DFT results

compound; symmetry; case; theory; remark; result
4H-SiC; P63mc; F on C's site next to interstitial F, 4H polytype, charge +1, spin 1/2, on the quasi-cubic site of C, about C1 symmetry, nucleus: Si with 1 F at 1.76 Å and 3 C at 1.83 to 1.85 Å, 3.51 Å from the atom with the most spin; HSE06 hybrid DFT; probably depends on the cell's size; "spin-up minus spin-down electron count in the atom's Voronoi cell 0.045 electrons; net s-electron spin within the atom's projector augmented-wave sphere 0.002 electrons; site-projected net spin of p character (PAW sphere) 0.023 electrons"
Si (elemental silicon); -; interstitial yttrium, charge +1, spin 1, about C3v symmetry, nucleus: Si with 4 Si at 2.35 to 2.36 Å, 5.97 Å from the atom with the most spin, mean of 6 alike; r2SCAN on HSE06 geometries; the ground state is unsure; spin-up minus spin-down electron count in the atom's Voronoi cell 0.008 electrons
monoclinic HfO2; P21/c; F on O's site, charge 0, spin 1/2, on the O site with 3 Hf at a mean 2.08 Å, about C1 symmetry, nucleus: Hf with 6 O at 2.07 to 2.27 Å and 1 F at 2.21 Å, with the most spin; HSE06 hybrid DFT; -; "spin-up minus spin-down electron count in the atom's Voronoi cell 0.283 electrons; net s-electron spin within the atom's projector augmented-wave sphere 0.002 electrons; site-projected net spin of p character (PAW sphere) 0.003 electrons; d contribution to the site's PAW-sphere spin magnetisation 0.248 electrons"